RbRhSe$_2$ (R-3m)
functional: PET-OMat-S (machine-learned potential)
Voigt–Reuss–Hill shear modulus: 26.89 GPa
Hill-averaged Young's modulus: 68.33 GPa
elastic stiffness c11: 105.1 GPa
elastic stiffness c12: 27.99 GPa
elastic stiffness c13: 30.57 GPa
elastic stiffness c33: 66.86 GPa

TiNi$_4$Al$_5$ (P4/mmm), biaxial ε$_∥$ = -1%, (001) plane
functional: DFT (PBEsol)
computed band gap E$_g$: 0.00 eV

Zr$_3$Pt$_2$Si$_4$ (C2/m), +1.5% biaxial strain parallel to (010), zero out-of-plane strain
functional: r2SCAN meta-GGA
electronic DOS in a window of about ±0.2 eV centered on the Fermi energy: 0.283 states/eV per atom
E$_{strain}$: 8.534 meV per atom
average in-plane normal stress (+ tensile, − compressive): 5.244 GPa

CoTiN2 (P3m1)
functional: RPA@r²SCAN
heat of formation: -0.62 eV atom⁻¹

B$_6$N$_3$As$_2$Sb (Cm)
functional: optB88-vdW
remark: doubtful: it includes the strain energy of another functional's geometry
heat of formation: -0.01 eV atom⁻¹

InGaAl5As7 (R3m)
functional: DD-r²SCANH
computed E$_g$ (direct): 1.709 eV

YLu$_2$Au$_3$ (P4/mmm), cell parameters taken from YSc$_2$Au$_3$
functional: r2SCAN meta-GGA
electronic DOS in a window of about ±0.2 eV centered on the Fermi energy: 0.460 states/eV per atom

Sc$_2$TiCu (P4/mmm), uniaxial strain ∥ [001]: -0.5%
functional: PET-MAD-S 1.6 (machine-learned potential)
volume: 18.9 A^3/atom

Xe (Fm-3m)
functional: rVV10
computed band gap E$_g$: 5.73 eV
experimental value: Xe (solid, Fm-3m): band gap 9.3 eV (55 K)

CsAgAu2Se2 (C2/m), +0.8% biaxial strain in the (001) plane
functional: HSE06 hybrid DFT
electron effective mass: 0.39 m0

Au$_2$SnBi (P3m1)
functional: BEEF-vdW
heat of formation: -0.07 eV atom⁻¹

SrAg$_2$Sn$_3$ (P6/mmm)
functional: PET-OMat-S (machine-learned potential)
bulk modulus: 47 GPa

GaBP$_2$ (P3m1), +1.6% biaxial strain parallel to (11-20), zero out-of-plane strain
functional: SCAN
computed E$_g$ (direct): 0.803 eV

NiZnC4N4 (P42/mcm)
functional: PET-OMat-S (machine-learned potential)
heat of formation: 0.14 eV atom⁻¹

ZnSc2O (R-3m)
functional: HSE12
Debye characteristic temperature from elastic data: 530.8 K

LiMnC2O6 (R-3)
functional: r2SCAN meta-GGA
theoretical density: 3.285 g/cm3
average nearest-neighbor distance ⟨d$_{NN}$⟩: 1.446 Å
cell parameter a: 4.616 Å
unit-cell edge length c: 14.95 Å
average distance from the Mn site to its 6 nearest neighbors: 2.025 Å